We ran DFT-r2SCAN on Ba2ZnAl7 (space group P-4m2) and found that its magnitude of e²qQ/h at the Zn site is 11.4 MHz and its highest ν_NQR(Zn) is 3.43 MHz.

We ran DFT-r2SCAN on K2AuOH (space group P21/m) and found that its magnitude of e²qQ/h at the H site is 0.300 MHz and its highest ν_NQR(H) is 0.225 MHz.

When Hf2Ti4In2N (space group I4/mmm) is calculated with DFT-r2SCAN, the magnitude of e²qQ/h at the Ti site is 47.5 MHz, the highest ν_NQR(Ti) is 10.2 MHz, the main component V_zz of the EFG tensor at In is -1.80 ×10²¹ V/m², the EFG asymmetry (In) is 0.62, the magnitude of e²qQ/h at the In site is 33.6 MHz and the highest ν_NQR(In) is 5.43 MHz.

When Rb2NaZn2F7 (space group I4/mmm) is calculated with DFT-r2SCAN, the magnitude of e²qQ/h at the Na site is 0.172 MHz, the highest ν_NQR(Na) is 0.086 MHz, the main component V_zz of the EFG tensor at Zn is -1.94 ×10²¹ V/m², the EFG asymmetry (Zn) is 0.00, the magnitude of e²qQ/h at the Zn site is 5.73 MHz and the highest ν_NQR(Zn) is 1.72 MHz.

When CsMgPO4 (space group P21/c) is calculated with DFT-r2SCAN, the magnitude of e²qQ/h at the Mg site is 1.98 MHz, the highest ν_NQR(Mg) is 0.585 MHz, the main component V_zz of the EFG tensor at P is 0.195 ×10²¹ V/m² and the EFG asymmetry (P) is 0.70.

We ran DFT-r2SCAN on KNaSnF6 (space group P312) and found that its magnitude of e²qQ/h at the Na site is 1.46 MHz, its highest ν_NQR(Na) is 0.732 MHz, its main component V_zz of the EFG tensor at Sn is 2.33 ×10²¹ V/m², its EFG asymmetry (Sn) is 0.00, its main component V_zz of the EFG tensor at F is 10.7 ×10²¹ V/m² and its EFG asymmetry (F) is 0.10.

We ran DFT-r2SCAN on Y2AsO (space group Pmmn) and found that its magnitude of e²qQ/h at the O site is 0.560 MHz and its highest ν_NQR(O) is 0.168 MHz.

We ran DFT-r2SCAN on La2ZnGa10 (space group I4/mmm) and found that its magnitude of e²qQ/h at the Zn site is 1.18 MHz and its highest ν_NQR(Zn) is 0.353 MHz.